Simulation summary

YMg₅Pd₆ (#65) / r2SCAN / total magnetic moment per atom 0.00 Bohr magnetons per atom
BaAl₂Te₄ (#66) / HSE06+D3 / total magnetic moment per atom 0.00 Bohr magnetons per atom
Pr₂WC₂ (#136) / r2SCAN (remark: 4f moments left out) / total magnetic moment per atom 0.00 Bohr magnetons per atom
GdMn₃V₄O₁₂ (#204) / HSE06 / total magnetic moment per atom 1.35 Bohr magnetons per atom